First-principles data

Formula, System, Method, Remark, Result
the reaction CH3CH2I* → CH2CH2I* + H* on Ir(111) precovered with 2.5 Me-amd per nm², "1.61 nm² cell, Me-amd: N,N'-dimethylacetamidinate", rev-vdW-DF2, this method missed its lab check on clean surfaces' barriers, Ea from the adsorbed reactant 0.81 eV; activation energy of the reverse reaction from the separately adsorbed products 0.95 eV; TS energy vs. gas-phase reactant 0.06 eV
CH3CCHC(ads) → CH2CCHC(ads) + H(ads) on the Rh(100) surface, -, r²SCAN+rVV10//rev-vdW-DF2, the same calculation in rev-vdW-DF2 missed its lab check, Ea from the adsorbed reactant 0.60 eV